Computed values

r2SCAN ΔSCF gives the nearest metal to an H on metal at an O vacancy holding one H (charge -1; with two electrons trapped on metals) in a-InGaO (In:Ga = 3:1) (remark: not checked against measurements; a learned potential made the glass; most sites may ionize in a larger cell; some sites include a lasting rearrangement of the glass; most sites are probably less stable than at charge +1) a scatter (1σ) of the core-level Ga 2p binding-energy shift (over 5 sites where that is Ga) of 0.15 eV.

LAK ΔSCF on r2SCAN geometries predicts that a metal with a share of the trapped electrons at interstitial H (charge -1; with two electrons trapped on metals) in amorphous Ga-Zn oxide (Ga:Zn = 2:1) (remark: not checked against measurements; a learned potential made the glass; most sites include a lasting rearrangement of the glass; most sites are probably less stable than at charge +1) has a scatter (1σ) of the core-level Ga 2p binding-energy shift (over 7 sites where that is Ga) of 0.23 eV.

HSE06 ΔSCF on r2SCAN geometries gives the nearest metal to an H on metal at interstitial H (charge -1) in amorphous In-Ga-Zn oxide (In:Ga:Zn = 1:3:6) (remark: not checked against measurements; a learned potential made the glass; some sites include a lasting rearrangement of the glass; most sites probably have a lower form) a scatter (1σ) of the core-level Ga 2p binding-energy shift (over 7 sites where that is Ga) of 0.26 eV and a scatter (1σ) of the core-level Zn 2p binding-energy shift (over 9 sites where that is Zn) of 0.28 eV.

r2SCAN ΔSCF predicts that a metal with a share of the trapped electrons at an O vacancy holding one H (charge -1; with two electrons trapped on metals) in a-InGaO (In:Ga = 1:1) (remark: not checked against measurements; a learned potential made the glass; some sites may ionize in a larger cell; most sites are probably less stable than at charge +1) has a scatter (1σ) of the core-level Ga 2p binding-energy shift (over 4 sites where that is Ga) of 0.06 eV and a scatter (1σ) of the core-level In 3d binding-energy shift (over 13 sites where that is In) of 0.32 eV.

HSE06 ΔSCF on r2SCAN geometries gives the metal atom (of those within 4 Å) whose 1s level changes most at interstitial H (charge +1) in amorphous mixed oxide of indium, gallium and zinc in the atomic proportions 2:2:1 (remark: not checked against measurements; a learned potential made the glass; some sites include a lasting rearrangement of the glass) a scatter (1σ) of the core-level Ga 2p binding-energy shift (over 11 sites where that is Ga) of 0.32 eV, a scatter (1σ) of the core-level In 3d binding-energy shift (over 11 sites where that is In) of 0.33 eV and a scatter (1σ) of the core-level Zn 2p binding-energy shift (over 10 sites where that is Zn) of 0.31 eV.

LAK ΔSCF on r2SCAN geometries predicts that the metal atom (of those within 4 Å) whose 1s level changes most at an O vacancy (charge +2) in amorphous InGaZnO4 (remark: not checked against measurements; a learned potential made the glass; some sites include a lasting rearrangement of the glass) has a scatter (1σ) of the core-level Ga 2p binding-energy shift (over 11 sites where that is Ga) of 0.40 eV, a scatter (1σ) of the core-level In 3d binding-energy shift (over 21 sites where that is In) of 0.25 eV and a scatter (1σ) of the core-level Zn 2p binding-energy shift (over 32 sites where that is Zn) of 0.47 eV.

LAK ΔSCF on r2SCAN geometries gives the nearest metal to an H on metal at an O vacancy holding one H (charge +1) in amorphous mixed oxide of indium, gallium and zinc in the atomic proportions 1:4:1 (remark: not checked against measurements; a learned potential made the glass) a scatter (1σ) of the core-level Ga 2p binding-energy shift (over 5 sites where that is Ga) of 0.41 eV.

r2SCAN ΔSCF predicts that the nearest metal to an H on metal at an O vacancy holding one H (charge +1) in amorphous In-Ga-Zn oxide (In:Ga:Zn = 4:2:3) (remark: not checked against measurements; a learned potential made the glass; some sites include a lasting rearrangement of the glass) has a scatter (1σ) of the core-level Ga 2p binding-energy shift (over 7 sites where that is Ga) of 0.13 eV and a scatter (1σ) of the core-level Zn 2p binding-energy shift (over 4 sites where that is Zn) of 0.10 eV.

HSE06 ΔSCF on r2SCAN geometries predicts that the metal atom (of those within 4 Å) whose 1s level changes most at interstitial H (charge +1) in amorphous mixed oxide of indium, gallium and zinc in the atomic proportions 2:1:1 (remark: not checked against measurements; a learned potential made the glass) has a scatter (1σ) of the core-level Ga 2p binding-energy shift (over 4 sites where that is Ga) of 0.22 eV.

LAK ΔSCF on r2SCAN geometries predicts that the nearest metal to an H on metal at interstitial H (charge -1) in amorphous mixed oxide of indium, gallium and zinc in the atomic proportions 1:1:2 (remark: not checked against measurements; a learned potential made the glass; some sites include a lasting rearrangement of the glass; most sites probably have a lower form) has a scatter (1σ) of the core-level Ga 2p binding-energy shift (over 5 sites where that is Ga) of 0.22 eV and a scatter (1σ) of the core-level Zn 2p binding-energy shift (over 14 sites where that is Zn) of 0.28 eV.

HSE06 ΔSCF on r2SCAN geometries gives a metal with a share of the trapped electrons at interstitial H (charge -1; with two electrons trapped on metals) in amorphous mixed oxide of indium, gallium and zinc in the atomic proportions 1:2:1 (remark: not checked against measurements; a learned potential made the glass; some sites may ionize in a larger cell; most sites include a lasting rearrangement of the glass; most sites are probably less stable than at charge +1) a scatter (1σ) of the core-level Ga 2p binding-energy shift (over 8 sites where that is Ga) of 0.40 eV and a scatter (1σ) of the core-level In 3d binding-energy shift (over 14 sites where that is In) of 0.35 eV.

HSE06 ΔSCF on r2SCAN geometries gives a metal with a share of the trapped electrons at interstitial H (charge -1; with two electrons trapped on metals) in a-GaZnO (Ga:Zn = 1:2) (remark: not checked against measurements; a learned potential made the glass; some sites may ionize in a larger cell; some sites include a lasting rearrangement of the glass; most sites are probably less stable than at charge +1) a scatter (1σ) of the core-level Ga 2p binding-energy shift (over 5 sites where that is Ga) of 0.28 eV and a scatter (1σ) of the core-level Zn 2p binding-energy shift (over 9 sites where that is Zn) of 0.30 eV.

HSE06 ΔSCF on r2SCAN geometries gives the nearest metal to an H on metal at an O vacancy holding one H (charge -1; with two electrons trapped on metals) in amorphous mixed oxide of indium, gallium and zinc in the atomic proportions 1:1:4 (remark: not checked against measurements; a learned potential made the glass; most sites may ionize in a larger cell; some sites include a lasting rearrangement of the glass; most sites are probably less stable than at charge +1) a scatter (1σ) of the core-level Ga 2p binding-energy shift (over 4 sites where that is Ga) of 0.26 eV and a scatter (1σ) of the core-level Zn 2p binding-energy shift (over 8 sites where that is Zn) of 0.23 eV.

LAK ΔSCF on r2SCAN geometries predicts that the nearest metal to an H on metal at interstitial H (charge -1) in amorphous mixed oxide of indium, gallium and zinc in the atomic proportions 3:1:2 (remark: not checked against measurements; a learned potential made the glass; some sites aren't minima in HSE06; some sites include a lasting rearrangement of the glass; most sites probably have a lower form) has a scatter (1σ) of the core-level Ga 2p binding-energy shift (over 4 sites where that is Ga) of 0.22 eV and a scatter (1σ) of the core-level Zn 2p binding-energy shift (over 10 sites where that is Zn) of 0.26 eV.

r2SCAN ΔSCF predicts that the nearest metal to an H on metal at an O vacancy holding one H (charge -1; with two electrons trapped on metals) in a-GaZnO (Ga:Zn = 5:1) (remark: not checked against measurements; a learned potential made the glass; most sites are probably less stable than at charge +1) has a scatter (1σ) of the core-level Ga 2p binding-energy shift (over 4 sites where that is Ga) of 0.23 eV.

HSE06 ΔSCF on r2SCAN geometries predicts that the metal atom (of those within 4 Å) whose 1s level changes most at an O vacancy (charge +2) in amorphous In-Ga oxide (In:Ga = 1:2) (remark: not checked against measurements; a learned potential made the glass; some sites include a lasting rearrangement of the glass) has a scatter (1σ) of the core-level Ga 2p binding-energy shift (over 6 sites where that is Ga) of 0.53 eV.

HSE06 ΔSCF on r2SCAN geometries gives a metal with a share of the trapped electrons at an O vacancy holding one H (charge -1; with two electrons trapped on metals) in amorphous mixed oxide of indium, gallium and zinc in the atomic proportions 2:1:2 (remark: not checked against measurements; a learned potential made the glass; most sites may ionize in a larger cell; some sites aren't minima in HSE06; some sites include a lasting rearrangement of the glass; most sites are probably less stable than at charge +1) a scatter (1σ) of the core-level Ga 2p binding-energy shift (over 5 sites where that is Ga) of 0.12 eV.

HSE06 ΔSCF on r2SCAN geometries gives a metal with a share of the trapped electrons at interstitial H (charge -1; with two electrons trapped on metals) in amorphous In-Ga-Zn oxide (In:Ga:Zn = 3:1:1) (remark: not checked against measurements; a learned potential made the glass; most sites may ionize in a larger cell; some sites include a lasting rearrangement of the glass; most sites are probably less stable than at charge +1) a scatter (1σ) of the core-level Ga 2p binding-energy shift (over 5 sites where that is Ga) of 0.29 eV.

r2SCAN ΔSCF gives the nearest metal to an H on metal at an O vacancy holding one H (charge +1) in amorphous Ga2O3 (a-Ga2O3) (remark: not checked against measurements; a learned potential made the glass; some sites include a lasting rearrangement of the glass) a scatter (1σ) of the core-level Ga 2p binding-energy shift (over 12 sites where that is Ga) of 0.25 eV.

HSE06 ΔSCF on r2SCAN geometries gives a metal with a share of the trapped electrons at interstitial H (charge -1; with two electrons trapped on metals) in a-InGaO (In:Ga = 1:5) (remark: not checked against measurements; a learned potential made the glass; some sites include a lasting rearrangement of the glass; most sites are probably less stable than at charge +1) a scatter (1σ) of the core-level Ga 2p binding-energy shift (over 5 sites where that is Ga) of 0.15 eV and a scatter (1σ) of the core-level In 3d binding-energy shift (over 8 sites where that is In) of 0.17 eV.

r2SCAN ΔSCF predicts that the nearest metal to an H on metal at an O vacancy holding one H (charge -1; with two electrons trapped on metals) in amorphous In-Ga-Zn oxide (In:Ga:Zn = 5:1:6) (remark: not checked against measurements; a learned potential made the glass; most sites may ionize in a larger cell; some sites aren't minima in HSE06; some sites include a lasting rearrangement of the glass; most sites are probably less stable than at charge +1) has a scatter (1σ) of the core-level Ga 2p binding-energy shift (over 4 sites where that is Ga) of 0.29 eV.

r2SCAN ΔSCF predicts that the metal atom (of those within 4 Å) whose 1s level changes most at interstitial H (charge +1) in amorphous mixed oxide of indium, gallium and zinc in the atomic proportions 2:3:1 (remark: not checked against measurements; a learned potential made the glass) has a scatter (1σ) of the core-level Ga 2p binding-energy shift (over 5 sites where that is Ga) of 0.27 eV.